Computed values

polar orthorhombic HfO2 in Pca21, pair made of a La dopant on a Hf site and a Ta dopant on a Hf site, charge -3, spin 1/2, about C1 symmetry, nucleus: O with 4 Hf at 2.13 to 2.26 Å, 3.67 Å from the atom with the most spin
functional: r2SCAN on HSE06 geometries
remark: the electron may be partly the host's own
¹⁷O CQ: -1.69 MHz
N↑ − N↓ in the atom's Voronoi cell: 0.021 electrons

SiO2(101) surface (α-cristobalite) bearing 4.9 OH/nm² as single silanols, reaction O-H* + FeCp2 → O-Fe(C5H5)* + CpH (first ligand exchange), periodic surface cell, 1.63 nm²
functional: r2SCAN+rVV10
remark: a structure isn't fully relaxed; its electronic state is in doubt
Bader partial charge of the reacting oxygen atom at the transition state: -1.45 e
Bader partial charge of the reacting hydrogen atom at the transition state: 0.46 e
Bader partial charge of the reacting iron atom at the transition state: 1.03 e